Calculated properties

## Sn₃As₄ [#215]
PBEsol+D3(BJ) results
me*: 0.24 mₑ

## RuCoPd₂Si₈ [#99]
MACE-MPA-0 (machine-learned potential) results
formation energy per atom: -0.28 eV per atom

## Ga₄AlIn₃P₈ [#160]
HSE06 results
calculated electronic band gap: 1.96 eV

## In₃GaSe₄ [#156], -0.5% (11-20) biaxial strain
PBE+D3(BJ) results
volume per atom: 28.0 Å³ per atom

## Li2RhGa [F-43m], +3% biaxial strain in the (001) plane
SCAN results
calculated electronic band gap: 0.00 eV

## Ba₂ZnS₃ [#174]
PBE results
remark: doubtful
direction-averaged hole mass mh (harmonic mean): 1.146 mₑ

## ScAsSe₂Te, two-dimensional (2D) nanosheet, in the ScSbSe₂Te lattice
PET-OMAD-S (machine-learned potential) results
lowest zone-center optical phonon frequency (negative if imaginary): 33.00 cm-1

## HgZnSSe [#156], +1% (11-20) biaxial strain
PBEsol results
calculated electronic band gap: 0.00 eV

## diamond-cubic Ge [Fd-3m]
PBE0 results
calculated electronic band gap: 0.66 eV

## BaSrAu₁₀ [#191], under uniaxial strain of -1.6% in the [0001] direction
WC results
DOS within ~0.4 eV of EF: 0.376 states/eV per atom

## Ga2AsBi [P-4m2]
PBEsol results
remark: doubtful: the cell is unstable against strain in DFT
VRH-averaged elastic modulus E: 61.99 GPa
Hill-averaged Poisson ratio: 0.306
polycrystalline longitudinal elastic wave velocity vl: 3.621 km s⁻¹
polycrystalline transverse sound velocity: 1.913 km s⁻¹
elastic-constant Debye temperature TD: 211.9 K

## GeSi₃ [#42], uniaxial strain ∥ [001]: -1.5%, transverse dimensions constant
PBEsol results
mean nearest-neighbour distance: 2.355 Å
shortest bond length from Ge to its first coordination sphere: 2.375 Å
maximum first-shell Ge–neighbour separation r_max: 2.422 Å